Calculated properties

formula  system  method  remark  result
MgZnO2 (Pmc21) with Si on 6.25% of the Mg sites (1.3×10²¹ cm⁻³)  ordered alloy, periodic array of neutral dopants, at the undoped r2SCAN lattice, no spin-orbit coupling  TASK on r²SCAN geometries  not checked against measurements  doped-to-undoped band velocity ratio at the Fermi surface, corrected for supercell band folding 0.99; Bloch spectral weight of the unfolded band at the Fermi level E_F 87 %; fraction of the band's weight on silicon at the Fermi surface 1.6 %; projected weight of the undoped band on the atom to be replaced, at the Fermi surface 0.4 %
2H-MoTe2 (P63/mmc) with Se on 1% of the Te sites (2.6×10²⁰ cm⁻³)  bulk layered crystal, periodic array of neutral dopants, at the undoped r2SCAN+rVV10 lattice, no spin-orbit coupling  r²SCAN on r²SCAN+rVV10 geometries  not checked against measurements  v_doped/v_undoped (conduction band velocity, supercell folding corrected, at the filling level for one electron per dopant) 0.99; spectral weight of the unfolded conduction band at the hypothetical E_F for n = N_dopant 100 %; Se-projected weight of the conduction band at the E_F expected for one electron per dopant 0.2 %; contribution of the replaced host atom to the conduction band before doping, at the Fermi level for one electron per dopant 0.2 %
F-43m ZnSe containing 6.9×10²⁰ cm⁻³ of P_Se defects (3.12% of Se sites)  periodic neutral impurities, r2SCAN lattice of the undoped host, spin-orbit coupling neglected  LAK on r²SCAN geometries  not checked against measurements  doped-to-undoped band velocity ratio at the Fermi surface, corrected for supercell band folding 0.97; Bloch spectral weight of the unfolded band at the Fermi level E_F 77 %; fraction of the band's weight on phosphorus at the Fermi surface 12 %; projected weight of the undoped band on the atom to be replaced, at the Fermi surface 2.4 %
SiGe (F-43m) with O on 1.56% of the Ge sites (3.7×10²⁰ cm⁻³)  ordered alloy, periodic array of neutral dopants, at the undoped r2SCAN lattice, site symmetry mm2, no spin-orbit coupling  LAK on r²SCAN geometries  not checked against measurements  v_doped/v_undoped (conduction band velocity, supercell folding corrected, at the filling level for one electron per dopant) 1.06; spectral weight of the unfolded conduction band at the hypothetical E_F for n = N_dopant 65 %; O-projected weight of the conduction band at the E_F expected for one electron per dopant 1.7 %; contribution of the replaced host atom to the conduction band before doping, at the Fermi level for one electron per dopant 0.8 %